formula, space group, system, theory, remark, result
hafnium orthosilicate, #141, "silicon-site phosphorus paired with oxygen-site fluorine, charge 0, atom: P with 3 O at 1.57 to 1.59 Å and 1 Si at 2.33 Å, part of the defect", HSE06 ΔSCF on r2SCAN geometries, "such values missed their lab check, which had only other elements", P 2p XPS chemical shift vs. P on the Si site (q = +1) -2.49 eV
zincblende gallium(III) phosphide, -, "hydrogen interstitial paired with gallium-site zinc, charge 0, atom: P with 1 Zn at 2.29 Å and 3 Ga at 2.34 to 2.35 Å, 2.3 Å from the defect", HSE06 ΔSCF on r2SCAN geometries, "such values missed their lab check, which had only other elements; one k-point can split like atoms by about 0.3 eV", P 2p core-electron binding energy shift (ΔCEBE) relative to the pristine lattice -0.23 eV